Crystal; Theory; Remark; Result
a-GeSbSe (atomic ratio Ge:Sb:Se = 9:17:74); r2SCAN+rVV10; "a learned potential made the glass; this method failed its lab check; its conductivities tend to be low"; "κAF(100 K) 0.128 W/m-K; κAF(150 K) 0.134 W/m-K; κAF(200 K) 0.136 W/m-K; κAF(250 K) 0.138 W/m-K; κAF(400 K) 0.139 W/m-K; κAF(500 K) 0.139 W/m-K"
a-Zr–Y–O (19.8 at.% Zr, 16.2 at.% Y and 64 at.% O); r2SCAN+rVV10; "a learned potential made the glass; this method failed its lab check; its conductivities tend to be low"; κAF(600 K) 1.11 W/m-K
a-Sn–Zn–Hf–O (24.5 at.% Sn, 8.3 at.% Zn, 3.2 at.% Hf and 63.9 at.% O); r2SCAN+rVV10; "a learned potential made the glass; this method failed its lab check; its conductivities tend to be low"; κAF(600 K) 0.914 W/m-K
a-Si–Al–O–N (26.9 at.% Si, 11.5 at.% Al, 42.5 at.% O and 19.1 at.% N); r2SCAN+rVV10; "a learned potential made the glass; this method failed its lab check; its conductivities tend to be low"; κAF(600 K) 1.44 W/m-K